| Formula | Case | Method | Remark | C 1s chemical shift ΔEb against C with H, 2 C and Hf neighbours in HfCp(NMe2)3 vapour [eV] |
|---|---|---|---|---|
| bare Si(100) in the p(2×2) buckled-dimer reconstruction | C atom (bonded to H, 2 C and Hf; one of 5 alike) of intact adsorbed HfCp(NMe2)3, surface concentration Γ = 0.85 nm⁻² | PBEsol ΔSCF on r2SCAN+rVV10 geometries | not checked against measurements; partly dissociated, with a bond stretched by over 18%; less sure, as electrons probably drifted into a level that the hole pulls down | 0.35 |